First-principles data

wurtzite BeO in P63mc, B on Be's site, charge -3, C1 symmetry; HSE06 at r2SCAN's lattice; d(B–O) at the defect: 1.385 Å